Computed values

* vapor-phase conversion of RhF6 to Rh(CH3C(O)O)F5 by protonolysis with CH3C(O)OH (byproduct HF): ωB97M-V//ωB97X-D3(BJ) (remark: this method missed its lab check on activation energies) Δ‡H at 298 K (quartet path, vs. separated reactants) -32.1 kJ mol⁻¹
* gas-phase addition reaction of WOCl4 with H2S giving W(OH)(SH)Cl4: CCSD(T)//ωB97X-D3(BJ) (remark: not checked against measurements; its basis overbinds saddles with such heavy atoms, so the barrier is probably too low) singlet TS enthalpy relative to isolated reactants (T = 298 K) 112.9 kJ mol⁻¹
* the gas-phase ligand exchange TaH(CH3O)4 + SiH4 → TaH2(CH3O)3 + SiH3OCH3: ωB97M-V//ωB97X-D3(BJ) (remark: not checked against measurements; the saddle lies below the separated products) singlet TS enthalpy relative to isolated reactants (T = 298 K) 34.1 kJ mol⁻¹
* gas-phase formation of TiBrF3 and HF from TiF4 and HBr by protonolysis: ωB97M-V//ωB97X-D3(BJ) (remark: this method missed its lab check on activation energies) singlet TS enthalpy relative to isolated reactants (T = 298 K) 53.2 kJ mol⁻¹
* gas-phase formation of MoO2(CH3)Cl and Ga(CH3)2Cl from MoO2Cl2 and Ga(CH3)3 via ligand exchange: PBE0-D3(BJ)//ωB97X-D3(BJ) (remark: not checked against measurements) singlet TS enthalpy relative to isolated reactants (T = 298 K) -4.6 kJ mol⁻¹
* vapor-phase conversion of IrCl3 to Ir((CH3)3CNH)Cl2 by protonolysis with (CH3)3CNH2 (byproduct HCl): PBE0-D3(BJ)//ωB97X-D3(BJ) (remark: the same calculation in ωB97M-V missed its lab check on activation energies; strong spin-orbit coupling is left out) activation enthalpy at 298 K relative to the separated reactants on the triplet surface -20.7 kJ mol⁻¹
* gas-phase formation of SiH(OCH3)3 and GeH3OCH3 from Si(OCH3)4 and GeH4 via ligand exchange: r2SCAN-D4//ωB97X-D3(BJ) (remark: not checked against measurements) singlet TS enthalpy relative to isolated reactants (T = 298 K) 148.1 kJ mol⁻¹
* gas-phase protolysis TiCpCl3 + HI → TiCpCl2I + HCl: PW6B95-D3(BJ)//ωB97X-D3(BJ) (remark: the same calculation in ωB97M-V missed its lab check on activation energies) singlet TS enthalpy relative to isolated reactants (T = 298 K) 55.3 kJ mol⁻¹
* gas-phase oxidative addition Ru(CH3)Cp(CO) + CH3CH2I → Ru(C2H5)(CH3)CpI(CO): PW6B95-D3(BJ)//ωB97X-D3(BJ) (remark: the same calculation in ωB97M-V missed its lab check on activation energies; backside and radical paths weren't searched) singlet TS enthalpy relative to isolated reactants (T = 298 K) 30.5 kJ mol⁻¹
* the gas-phase oxidative addition IrH(PF3)3 + NH3 → IrH2(NH2)(PF3)3: PW6B95-D3(BJ)//ωB97X-D3(BJ) (remark: the same calculation in ωB97M-V missed its lab check on activation energies; a lower saddle may exist; strong spin-orbit coupling is left out) activation enthalpy at 298 K relative to the separated reactants on the triplet surface 301.3 kJ mol⁻¹
* gas-phase protolysis TaHCp2Cl2 + HCl → TaCp2Cl3 + H2: PW6B95-D3(BJ)//ωB97X-D3(BJ) (remark: the same calculation in ωB97M-V missed its lab check on activation energies) singlet TS enthalpy relative to isolated reactants (T = 298 K) 73.7 kJ mol⁻¹
* the gas-phase ligand exchange Pt(CH3)2(cod) + SiH3N(CH3)2 → Pt(N(CH3)2)(CH3)(cod) + SiH3CH3, cod: 1,5-cyclooctadiene: r2SCAN-D4//ωB97X-D3(BJ) (remark: not checked against measurements) singlet TS enthalpy relative to isolated reactants (T = 298 K) 148.6 kJ mol⁻¹
* the gas-phase oxidative addition IrCp + CH3OH → IrH(CH3O)Cp: PBE0-D3(BJ)//ωB97X-D3(BJ) (remark: the same calculation in ωB97M-V missed its lab check on activation energies; strong spin-orbit coupling is left out) singlet TS enthalpy relative to isolated reactants (T = 298 K) -70.2 kJ mol⁻¹
* the gas-phase ligand exchange Ga(CH3)3 + SiCl(CH3)3 → Ga(CH3)2Cl + Si(CH3)4: r2SCAN-D4//ωB97X-D3(BJ) (remark: not checked against measurements) singlet TS enthalpy relative to isolated reactants (T = 298 K) 119.3 kJ mol⁻¹
* gas-phase addition reaction of WO2Cl2 with H2S giving WO(OH)(SH)Cl2: ωB97M-V//ωB97X-D3(BJ) (remark: not checked against measurements) singlet TS enthalpy relative to isolated reactants (T = 298 K) 70.0 kJ mol⁻¹
* gas-phase formation of NbHBr4 and SiHBrCl2 from NbBr5 and SiH2Cl2 via ligand exchange: PW6B95-D3(BJ)//ωB97X-D3(BJ) (remark: not checked against measurements) singlet TS enthalpy relative to isolated reactants (T = 298 K) 50.5 kJ mol⁻¹
* the gas-phase abstraction Sn(CH3)4 + OH → Sn(CH2)(CH3)3 + H2O: PBE0-D3(BJ)//ωB97X-D3(BJ) (remark: the same calculation in ωB97M-V missed its lab check on activation energies) enthalpy of the doublet transition state relative to the separated reactants at 298 K -15.3 kJ mol⁻¹
* gas-phase reaction CoCp2 + C6H5OH → Co(OC6H5)Cp + CpH, second reactant: a molecular model of a phenolic hydroxyl; surface modeled: an oxidised carbon mask, or a resist: ωB97M-V//ωB97X-D3(BJ) (remark: not checked against measurements; the saddle lies below the separated products) Δ‡H at 298 K (quartet path, vs. separated reactants) 55.3 kJ mol⁻¹
* gas-phase formation of CrH(O)2Cl and SiCl(CH3)3 from CrO2Cl2 and SiH(CH3)3 via ligand exchange: CCSD(T)//ωB97X-D3(BJ) (remark: not checked against measurements; its basis overbinds saddles with such heavy atoms, so the barrier is probably too low) singlet TS enthalpy relative to isolated reactants (T = 298 K) 61.3 kJ mol⁻¹
* gas-phase oxidative addition RhCp(CO) + H2S → RhHCp(SH)(CO): CCSD(T)//ωB97X-D3(BJ) (remark: the same calculation in ωB97M-V missed its lab check on activation energies; its basis overbinds saddles with such heavy atoms, so the barrier is probably too low) singlet TS enthalpy relative to isolated reactants (T = 298 K) -104.7 kJ mol⁻¹
* gas-phase formation of Pt(NH2NH)F5 and HF from PtF6 and N2H4 by protonolysis: r2SCAN-D4//ωB97X-D3(BJ) (remark: the same calculation in ωB97M-V missed its lab check on activation energies; strong spin-orbit coupling is left out) activation enthalpy at 298 K relative to the separated reactants on the triplet surface -151.9 kJ mol⁻¹
* gas-phase SiH2Cl2 activation by IrH(CO)3 through oxidative addition to yield IrH(SiH2Cl)Cl(CO)3: ωB97M-V//ωB97X-D3(BJ) (remark: this method missed its lab check on activation energies) singlet TS enthalpy relative to isolated reactants (T = 298 K) 50.4 kJ mol⁻¹
* the gas-phase abstraction Ti(N(CH3)2)2Cl2 + CH3 → Ti(CH3NCH2)(N(CH3)2)Cl2 + CH4: PBE0-D3(BJ)//ωB97X-D3(BJ) (remark: the same calculation in ωB97M-V missed its lab check on activation energies) enthalpy of the doublet transition state relative to the separated reactants at 298 K 15.8 kJ mol⁻¹
* gas-phase addition reaction of CrO2Cl2 with SiH2Cl2 giving CrO(SiH2ClO)Cl3: r2SCAN-D4//ωB97X-D3(BJ) (remark: not checked against measurements; part of the path wasn't followed, so the barrier may be higher) singlet TS enthalpy relative to isolated reactants (T = 298 K) 93.6 kJ mol⁻¹
* the gas-phase protolysis VOCl3 + HI → VOCl2I + HCl: PW6B95-D3(BJ)//ωB97X-D3(BJ) (remark: the same calculation in ωB97M-V missed its lab check on activation energies) singlet TS enthalpy relative to isolated reactants (T = 298 K) 61.4 kJ mol⁻¹
* gas-phase formation of Ti(C2H5)Cl3 and Zn(C2H5)(CH3) from Ti(CH3)Cl3 and Zn(C2H5)2 via ligand exchange: PBE0-D3(BJ)//ωB97X-D3(BJ) (remark: not checked against measurements; a lower saddle may exist) singlet TS enthalpy relative to isolated reactants (T = 298 K) 15.5 kJ mol⁻¹
* gas-phase protolysis Rh(C2H4)2Cp + PH3 → Rh(C2H4)2(PH2) + CpH: ωB97M-V//ωB97X-D3(BJ) (remark: this method missed its lab check on activation energies) singlet TS enthalpy relative to isolated reactants (T = 298 K) 144.6 kJ mol⁻¹
* vapor-phase conversion of TiBr4 to Ti(CH3C(O)O)Br3 by protonolysis with CH3C(O)OH (byproduct HBr): r2SCAN-D4//ωB97X-D3(BJ) (remark: the same calculation in ωB97M-V missed its lab check on activation energies) singlet TS enthalpy relative to isolated reactants (T = 298 K) 6.8 kJ mol⁻¹
* gas-phase formation of AlH(CH3)(OOH) and CH4 from AlH(CH3)2 and H2O2 by protonolysis: ωB97M-V//ωB97X-D3(BJ) (remark: this method missed its lab check on activation energies) singlet TS enthalpy relative to isolated reactants (T = 298 K) -8.5 kJ mol⁻¹
* the gas-phase oxidative addition Ru(cod)(CO)2 + CH3CH2I → Ru(C2H5)(cod)I(CO)2, cod: 1,5-cyclooctadiene: PW6B95-D3(BJ)//ωB97X-D3(BJ) (remark: the same calculation in ωB97M-V missed its lab check on activation energies; backside and radical paths weren't searched) singlet TS enthalpy relative to isolated reactants (T = 298 K) 57.0 kJ mol⁻¹
* gas-phase NH3 activation by Mo(CH2CHCHCH2)2 through oxidative addition to yield MoH(CH2CHCHCH2)2(NH2): PBE0-D3(BJ)//ωB97X-D3(BJ) (remark: the same calculation in ωB97M-V missed its lab check on activation energies) singlet TS enthalpy relative to isolated reactants (T = 298 K) 13.0 kJ mol⁻¹
* gas-phase protolysis of the hafnium complex Hf(N(CH3)2)4 by H2O2 to give Hf(N(CH3)2)3(OOH) + HN(CH3)2: PW6B95-D3(BJ)//ωB97X-D3(BJ) (remark: the same calculation in ωB97M-V missed its lab check on activation energies; part of the path wasn't followed, so the barrier may be higher) singlet TS enthalpy relative to isolated reactants (T = 298 K) -51.3 kJ mol⁻¹